First-principles data

0.463 at.% Ga-substituted Ge (Fd-3m, impurity density 2.0×10²⁰ cm⁻³), regularly spaced neutral dopants, constrained to the pristine r2SCAN cell, no SO coupling, CBM assigned to the L point by LAK on r2SCAN geometries (remark: not checked against measurements) -> dopant scattering potential for holes (rms matrix element times cell volume, between states 0.37 Å⁻¹ apart and 0.16 eV from the band edge) 75 eV Å³
GaAs (F-43m) with Cd on 3.12% of the Ga sites (6.9×10²⁰ cm⁻³), periodic array of neutral dopants, at the undoped r2SCAN lattice, no spin-orbit coupling by DFT (r2SCAN) (remark: not checked against measurements) -> dopant scattering potential for holes (rms matrix element times cell volume, between states 0.55 Å⁻¹ apart and 0.27 eV from the band edge) 77 eV Å³
P-doped 2H-MoS2 (P63/mmc) with 1% of S sites substituted (3.7×10²⁰ cm⁻³), layered bulk, neutral dopants in a periodic supercell, undoped r2SCAN+rVV10 lattice parameters, without SOC by LAK on r2SCAN+rVV10 geometries (remark: not checked against measurements) -> dopant scattering potential for holes (rms matrix element times cell volume, between states 0.46 Å⁻¹ apart and 0.31 eV from the band edge) 130 eV Å³